DFT results

When CsKO2Cl [Cm] (using the CsRbO2Cl cell parameters) is calculated with SOGGA, the N(E) within ~0.2 eV of EF is 1.870 states/eV per atom. We ran HSE06 hybrid DFT on the Cu-In compound CuIn [P63/mmc] (+1.5% strain applied along the [1-100] axis) and found that its N(E) within ~0.2 eV of EF is 0.383 states/eV per atom and its Fermi-surface average of vF is 12.01 10⁵ m/s.